Computed values

compound, symmetry, theory, reflectance (450 nm) [%], reflectance (550 nm) [%], reflectance (633 nm) [%], reflectance (650 nm) [%]
Fe2Ni2Ga, R-3m, r2SCAN, 52, 53, 56, 55
Sc6PtSb2, P-62m, r2SCAN, 36, 38, 45, 47